Simulation summary

| compound | space group | case | theory | remark | result |
|---|---|---|---|---|---|
| periclase (MgO) | - | C_i, uncharged, 2 unpaired e⁻ | r2SCAN + T-matrix and Boltzmann transport | this method missed its lab check; leaves out scattering by the defect's spin or reorientation | lattice thermal conductivity at 300 K for a defect concentration of 1 × 10¹⁷ cm⁻³ 53.8 W/(m·K); lattice thermal conductivity κL (300 K, 1e18 defects/cm³) 53.5 W/(m·K); phonon contribution to the thermal conductivity at 300 K with 1 × 10¹⁹ defects per cm³ 51.4 W/(m·K); lattice thermal conductivity (LTC) with 1 × 10^20 defects/cm^3 at T = 300 K 39.1 W/(m·K); lattice thermal conductivity κL (300 K, 1e21 defects/cm³) 17.9 W/(m·K) |
| CTa | Fm-3m, no. 225 | Cl randomly substituted for C, C-site fraction 6%, overall site fraction 2.9/100 | DFT (PBEsol) | - | d_min(Cl–Cl) 2.77 Å; shortest Cl–C distance 2.97 Å; shortest Cl–Ta distance 2.33 Å; d_min(C–C) 2.97 Å; shortest C–Ta distance 1.99 Å; d_min(Ta–Ta) 2.78 Å |
| polar orthorhombic ZrO2 (space group 29) with cation-site Sr at 3.12% and compensating O vacancies on 1.56% of the O sublattice | - | one Zr31SrO63 quasi-random supercell as a single-domain (111) film, equibiaxial strain of +1%, Voigt axes set with 1 on the long axis and 3 on the polarization vector counted from the fluorite structure | DFT (PBEsol) | not checked against measurements | piezoelectric stress coefficient e33 -1.35 C/m2; piezoelectric stress coefficient e31 -1.62 C/m2; piezoelectric stress coefficient e32 -1.84 C/m2; piezoelectric stress coefficient e15 -0.31 C/m2; piezoelectric stress coefficient e24 0.70 C/m2 |
| clean w-ZnO(10-10) | - | reaction Zn* + NbCl5(g) → [1 Nb in Zn's place, with 3 Cl adsorbed]* + ZnCl2(g) at a top Zn atom (originally bonded to 3 O), 1.34 nm^2 surface supercell | r2SCAN+rVV10 | not checked against measurements | energy change of the conversion reaction -3.92 eV |
| In-site C in free-standing InSe single layer | - | - | dielectric-dependent range-separated hybrid r2SCAN | such values missed their lab check | donor level (+/0) above Ev 1.50 eV; donor level (+/0) below Ec 1.67 eV; CTL (+1/0) w.r.t. vacuum -5.44 eV; acceptor level (0/-) above Ev 2.47 eV; acceptor level (0/-) below Ec 0.71 eV; CTL (0/-1) w.r.t. vacuum -4.48 eV |
| NiAl | Pm-3m | step along [011] on the Al-ended (100) surface, unreconstructed, one layer high, from the vicinal (5 -1 1) surface with terraces 10.1 Å wide, second lowest-energy edge termination in PBEsol at midway chemical potentials, whose least coordinated atom is Al with 6 neighbours, stoichiometric | RPBE on rescaled PBEsol geometries | the same calculation in r2SCAN+rVV10 missed its lab check | E_step per period along the step 312 meV; step energy per unit length 75.7 meV/Å |
| 3R-MoS2 | R3m, no. 160 | P_Mo, best-case growth conditions for incorporation, μ_P = -0.33 eV and μ_Mo = -2.66 eV with the elemental standard states as zero | r2SCAN+rVV10 with HSE06 band edges | an unsure finite-size correction; not checked against measurements | formation energy (charge -3, Fermi level at VBM) 6.81 eV |
| amorphous InGaO_x (In/Ga = 1/1) | - | Ga atom (bonded to 5 O; to 4 O without the defect; 2.54 Å from the defect) at interstitial H (charge -1; as a hydroxyl; nearest metals Ga at 2.5 Å, In at 2.6 Å, Ga at 2.8 Å, In at 3.2 Å and In at 3.3 Å) | LAK on r2SCAN geometries | such values missed their lab check; a learned potential made the glass; metals trap two of the electrons, and in HSE06 such forms are almost never as stable as charge +1 | ⁷¹Ga quadrupole coupling C_Q (eQV_zz/h) -22.4 MHz |
| the reaction O3* → O2* + O* on Rh(111) precovered with 4.0 Cl per nm² | - | 1.01 nm² cell | optB88-vdW//rev-vdW-DF2 | not checked against measurements; an adsorbed state may be short-lived; it may split as it lands | surface reaction energy ΔE, each adsorbate in its own cell -2.27 eV |
| low-density a-InGaZnO4 (ρ = 5.53 g/cm³) | - | Zn atom (bonded to 4 O; 3.30 Å from the defect) at an O vacancy holding two H (charge 0; as two H on metals; the missing O was bonded to 3 In and 1 Ga; nearest metals Ga at 1.9 Å, In at 2.3 Å, In at 2.4 Å, In at 2.8 Å and In at 3.6 Å) | HSE06 on r2SCAN geometries | such values missed their lab check; a learned potential made the glass; includes a lasting rearrangement of the glass | QCC C_Q for Zn-67 -21.9 MHz |
| Hf (single atom) / free-standing 1L h-BN with tetravacancy (1 B + 3 adjacent atoms missing) | - | initial adsorption site, periodic layer of 68 atoms per supercell | r2SCAN+rVV10 | - | highest occupied level relative to vacuum on the atom side -3.81 eV; lowest unoccupied eigenvalue aligned to the electrostatic vacuum potential on the atom's side -2.71 eV |
| Si(110), with one H on each top Si atom, after replacing 4.8 H per nm² by F | - | 1.25 nm² cell | r2SCAN+rVV10 | from a provisional projection | initial mean ICOHP of intact Si–Si backbonds, surface Si later bonded to 1 added F -5.56 eV; mean ICOHP of the intact Si–Si back bonds after modification, for surface Si bonded to 1 added F -5.70 eV |
| bare RuAl(110) | - | surface Ru atom (bonded to 6 Al and 4 Ru, and to Cl and W of the adsorbate; 0.2 Å above the adsorbate-free surface's top heavy atom; one of 2 alike) beside intact adsorbed WOCl4, coverage 1.00 per nm² | r2SCAN ΔSCF on r2SCAN+rVV10 geometries | its lab check passed, but had no case like this; at best metastable, as a reacted form is lower | Ru 3d5/2 binding energy shift relative to the substrate peak 0.27 eV; initial-state contribution to the Ru 3d5/2 core-level shift relative to the substrate peak 0.37 eV; Ru 3d5/2 XPS shift due to final-state effects, measured from the substrate's own peak -0.10 eV |
| diamond-cubic Ge | Fd-3m | Hf on Ge's site, at the measured lattice, charge 0, atom: Ge with 3 Ge at 2.44 Å and 1 Hf at 2.60 Å, 2.6 Å from the defect | r2SCAN meta-GGA | - | ground-state q_Bader(Ge) -0.41 e; Δq_Bader(Ge) relative to the pristine bulk -0.41 e |
| monoclinic HfO2 | - | Ti_Hf | r2SCAN with HSE06 band edges | such peaks were too low in GaN; this method missed its lab check on levels | peak emission energy Eem for hole capture at charge -1 (if radiative) 3.15 eV |
| clean (001) surface of β-Mo2N | - | surface Mo atom (bonded to 3 N; 2.2 Å below the surface's top heavy atom; one of 16 alike) | r2SCAN ΔSCF on r2SCAN+rVV10 geometries | its lab check passed, but had no case like this | Mo 3d5/2 binding energy shift relative to the substrate peak -0.21 eV; initial-state contribution to the Mo 3d5/2 core-level shift relative to the substrate peak -0.23 eV; Mo 3d5/2 XPS shift due to final-state effects, measured from the substrate's own peak 0.02 eV |
| Gd-doped monoclinic Hf0.5Zr0.5O2 (P21/c) with Gd on 18.8% of cation sites and charge-compensating vacancies on 4.69% of O sites | - | fully relaxed, single Hf13Zr13Gd6O61 SQS | r2SCAN+rVV10 | not checked against measurements | mean high-frequency relative permittivity 4.55 |
| pristine Mo(110) | - | Se atom (bonded to 4 Mo of the surface) of reacted H2Se (split into Se (on Mo) and 2 × H (on Mo)), coverage 0.89 × 10¹⁴ cm⁻² | r2SCAN ΔSCF on r2SCAN+rVV10 geometries | its lab check passed, but had no case like this; its calibration, in a metal, may not carry over; other products may be lower | Se 3d5/2 core-electron binding energy (CEBE) from EF on a scale anchored to one measured line 54.11 eV |
| Ti | P6_3/mmc, no. 194 | substitutional Sb solute on the Ti site at the (0001) deformation fault (I2) | r2SCAN meta-GGA | - | nearest-neighbour distance of Sb at the site closest to the fault plane 2.919 Å; Sb nearest-neighbour distance far from the fault plane 2.906 Å; relaxation volume far from the fault 2.5 Å^3 |
| elementary step CH2CHCHC* → CHCHCHC* + H* on Si-terminated MoSi2(10-11) (hexagonal phase) | - | - | r2SCAN+rVV10//rev-vdW-DF2 | the same calculation in rev-vdW-DF2 missed its lab check; the barrier may be too low, as DFT didn't follow the whole path | forward barrier Ea,fwd, referenced to the adsorbed reactant 0.95 eV |
| amorphous 2:1:2 indium-gallium-zinc oxide | - | Zn atom (bonded to 4 O; to 3 O without the defect; 2.54 Å from the defect) at interstitial H (charge -1; as a hydroxyl; nearest metals Zn at 2.3 Å, In at 2.5 Å, Zn at 2.5 Å, In at 2.6 Å and Ga at 2.7 Å) | r2SCAN meta-GGA | not checked against measurements; a learned potential made the glass; it may ionize in a larger cell; metals trap two of the electrons, and in HSE06 such forms are almost never as stable as charge +1; includes a lasting rearrangement of the glass; without the cell's charged background, about 0.2 eV higher per unit of positive charge; with the core hole its sign may differ | Zn 1s binding energy shift in the initial-state approximation, relative to the Zn mean in the pristine film -0.52 eV; initial-state Zn 1s core-level shift (CLS) from the same atom's binding energy in the pristine structure -0.78 eV |
| CuHf4P | P4/mcc, no. 124 | at the r2SCAN equilibrium geometry | HSE06 + Boltzmann transport with a constant relaxation time | the same calculation in r2SCAN missed its lab check on Hall coefficients for a constant mean free path | ordinary RH (B ∥ a, B → 0, 295 K) 2.14 ×10⁻¹⁰ m³/C; weak-field ordinary Hall constant at 295 K for a c-axis field (positive if hole-like) 2.59 ×10⁻¹⁰ m³/C; ordinary ⟨RH⟩ (295 K, B → 0, orientation average) 2.29 ×10⁻¹⁰ m³/C |
| the aqueous equilibrium [B(OH)4]⁻ + HF ⇌ [BF(OH)3]⁻ + H2O | - | - | LC-ωPBE-D3(BJ)/SMD//B3LYP-D4 with no outer waters | not checked against measurements, and ωB97M-V/SMD's mean absolute error on binding constants is 8.1 log units | decadic logarithm of Keq at 25 °C 10.3 |
| Cl_Si defect in the topmost plane of the Si-terminated (110) surface of Mo3Si | - | chlorine relaxes away from the ideal site | BEEF-vdW on rescaled rev-vdW-DF2 geometries | the same calculation in rev-vdW-DF2 missed its lab check on pure metals | ΔE for host + HCl(g) → host with Cl replacing one Si + ½ H2(g) + Si(s) 0.60 eV; segregation energy relative to the equivalent site 3.2 Å below the surface (negative if this site is favored) -4.87 eV |